First-principles data

With HSE06, we obtain for an N atom (bonded to 2 Si at 1.74 to 1.75 Å and 1 Al at 1.90 Å; 0.0 Å from the defect's centre; 1.1 Å into the amorphous Si3N4 from the interface at the metal face (0001) of Al0.25Ga0.75N) at an N dangling bond (backed by two Si and one Al) (charge -1; 1.1 Å into the amorphous Si3N4 from the interface at the metal face (0001) of Al0.25Ga0.75N) in a stack of Si$_3$N$_4$/Al$_{0.25}$Ga$_{0.75}$N (polar faces) (remark: one small model of the interface) an IAO-derived net atomic charge q(N) in the ground state of -1.10 e.